DFT results

HSE06 hybrid DFT predicts that Sr substituting for Ba in Ba4Ca5 in I4/mmm (1 in 12) has an energy of substitution of 0.0 eV. WC gives the neutral As vacancy in MnZnAsO in P4/nmm (supercell size: 32 atoms, reference: pure elements) (remark: doubtful: it includes the strain energy of another functional's geometry) a formation enthalpy of 1.3 eV. HSE06 hybrid DFT predicts that the BiInO2 (10-10) surface in P63/mmc (t_film = 5.8 Å) has a calculated band gap of 0.0 eV. r2SCAN meta-GGA gives Co3Ru3Ge2Si4 in Amm2 a lattice parameter along the a axis of 5.805 angstrom, a b of 4.095 angstrom and a lattice parameter c of 12.19 angstrom.